Computed values

compound  case  theory  effective number of nearest neighbors of Al  mean bond length around Al [Å]  effective number of nearest neighbors of La  mean bond length around La [Å]  effective number of nearest neighbors of N  mean bond length around N [Å]
lanthanum-doped wurtzite AlN (16.7% of cation sites)  (0001) growth plane, +2% biaxial strain, disorder represented by a single quasi-random Al40La8N48 supercell  r2SCAN+rVV10  3.9  1.932  4.2  2.361  3.5  1.943